crystal, system, theory, remark, "highest occupied electronic level measured from that of the polar Pca2_1 film, with energies lined up at the anions [eV]", "E_CBM − E_CBM(polar Pca21 film), aligned at the anions [eV]"
"Hf0.5Zr0.5O2:Ce (Pca2₁, Ce on 12.5% of cation sites)", "clamped to the polar phase's (001) plane at -2% biaxial strain, in its own lowest orientation, one quasi-random Hf14Zr14Ce4O64 cell", HSE06 on r2SCAN+rVV10 geometries, not checked against measurements, -0.05, -0.14
"tetragonal (P42/nmc) phase of HfO2 doped with Gd on 12.5% of cation sites, with 3.12% of the O sites vacant for charge compensation", "clamped to the polar phase's (001) plane at 0% biaxial strain, in its own lowest orientation, one quasi-random Hf28Gd4O62 cell", HSE06 on r2SCAN+rVV10 geometries, "not checked against measurements; the tetragonal cell is distorted, and is tetragonal only on average; 4f levels left out", -0.02, 0.53